Computed values

r²SCAN predicts that neutral antisite Zr on the Hf sublattice in Sn$_2$Zr$_3$HfN$_2$ [P3m1] (32-atom supercell) (remark: doubtful) has an electronic DOS in a window of about ±0.4 eV centered on the Fermi energy of 0.458 states/eV per atom. r²SCAN gives NpSn3 [P4/mmm] an electronic DOS in a window of about ±0.4 eV centered on the Fermi energy of 0.643 states/eV per atom and a largest local magnetic moment (spin contribution) of 3.831 Bohr magnetons. As measured, NpSn3 (Pm-3m) has an ordered moment of 0.28 μB (for Np). GGA-PBEsol predicts that SnInPd$_3$Ni$_3$ [Pm] has an electronic DOS in a window of about ±0.4 eV centered on the Fermi energy of 0.952 states/eV per atom and a formation energy referenced to the P$\bar{6}$m2 phases of Ni$_6$InSn and Pd$_6$InSn of 38.89 meV/atom. rSCAN predicts that Pb$_3$ZnSi$_2$ [Pn$\bar{3}$m] (remark: doubtful) has an electronic DOS in a window of about ±0.4 eV centered on the Fermi energy of 0.477 states/eV per atom. r²SCAN gives TaTiCrC$_3$ [Cm] (remark: doubtful) an electronic DOS in a window of about ±0.4 eV centered on the Fermi energy of 0.229 states/eV per atom and a largest local magnetic moment (spin contribution) of 2.072 Bohr magnetons. r²SCAN gives Ti$_3$Zr$_3$SiAs$_2$ [P31m] an electronic DOS in a window of about ±0.4 eV centered on the Fermi energy of 0.522 states/eV per atom. HSE predicts that Cu$_3$Pt [I4/mmm] has an electronic DOS in a window of about ±0.4 eV centered on the Fermi energy of 0.237 states/eV per atom. N12 predicts that In$_8$AuPd$_{15}$ [Cm] has an electronic DOS in a window of about ±0.4 eV centered on the Fermi energy of 0.369 states/eV per atom. r²SCAN+SOC predicts that an Ag-for-Pt substitution in PtMg$_4$Si$_2$ [R$\bar{3}$m] (on 1 of 4 sublattice sites) has an electronic DOS in a window of about ±0.4 eV centered on the Fermi energy of 0.312 states/eV per atom. HSE predicts that ReNbS$_2$Te$_2$ [Imm2] has an electronic DOS in a window of about ±0.4 eV centered on the Fermi energy of 0.388 states/eV per atom. LDA predicts that a Fe-for-Mo substitution in MoP [P3m1] (on 1 of 18 sublattice sites) has an electronic DOS in a window of about ±0.4 eV centered on the Fermi energy of 0.428 states/eV per atom, a near-E$_F$ spin polarization of -1.17 %, a cell spin magnetic moment of 1.392 Bohr magnetons and a largest local magnetic moment (spin contribution) of 1.438 Bohr magnetons. TM gives Ba4C4BrCl [C2] (remark: doubtful: the average over energy may be far from the value at the Fermi level itself, and can even change the other way) an electronic DOS in a window of about ±0.4 eV centered on the Fermi energy of 0.362 states/eV per atom. rev-vdW-DF2 gives a P-for-C substitution in Ru$_2$La$_2$CGe$_2$ [C2/m] (on 1 of 4 sublattice sites) an electronic DOS in a window of about ±0.4 eV centered on the Fermi energy of 0.515 states/eV per atom. vdW-DF2 gives Zr$_3$Se$_2$ [I4/mmm] an electronic DOS in a window of about ±0.4 eV centered on the Fermi energy of 0.590 states/eV per atom. r²SCAN+SOC predicts that ScHf3Pt2 [Pmc21] has an electronic DOS in a window of about ±0.4 eV centered on the Fermi energy of 0.516 states/eV per atom. SOGGA gives Bi substituting for Ta (next to 2 Mo, 2 Ta and 4 W) in Ta3W3Mo2 [Amm2] (1 in 12) an electronic DOS in a window of about ±0.4 eV centered on the Fermi energy of 0.595 states/eV per atom. GGA-PBEsol gives Ga$_9$Zn$_2$Ca$_3$ [C2/m] an electronic DOS in a window of about ±0.4 eV centered on the Fermi energy of 0.333 states/eV per atom. GGA-PBEsol predicts that an As-for-Ge substitution (9-fold site) in Co$_2$NiGe$_2$ [Pmma] (on 1 of 12 sublattice sites) has an electronic DOS in a window of about ±0.4 eV centered on the Fermi energy of 0.718 states/eV per atom. BEEF-vdW predicts that a Mn-for-Sc substitution in Al$_2$ScSi$_2$ [P$\bar{3}$m1] (16.7% Mn doping) (remark: doubtful: the k-mesh, or the interpolation on it, may be too coarse) has an electronic DOS in a window of about ±0.4 eV centered on the Fermi energy of 0.354 states/eV per atom. OFR2 gives a neutral missing Mg atom in Au$_4$YMg$_2$Sr [R$\bar{3}$m] (32-atom supercell) an electronic DOS in a window of about ±0.4 eV centered on the Fermi energy of 0.511 states/eV per atom. HSE gives Mn substituting for Sn in alpha-SnO [P4/nmm] (1 in 16) an electronic DOS in a window of about ±0.4 eV centered on the Fermi energy of 0.010 states/eV per atom, a cell spin magnetic moment of 5 Bohr magnetons and a largest local magnetic moment (spin contribution) of 4.298 Bohr magnetons. r²SCAN+rVV10 predicts that Ni$_4$ScAs$_2$ [P4$_2$/mnm] has an electronic DOS in a window of about ±0.4 eV centered on the Fermi energy of 0.698 states/eV per atom. r²SCAN gives a neutral missing Y atom in Al$_8$NiY$_2$ [P4/mmm] (33-atom supercell) an electronic DOS in a window of about ±0.4 eV centered on the Fermi energy of 0.292 states/eV per atom. HSE gives Zn substituting for Mg (next to 1 Ca and 11 Mg) in CaMg8 [I4/mmm] (1 in 24) an electronic DOS in a window of about ±0.4 eV centered on the Fermi energy of 0.410 states/eV per atom.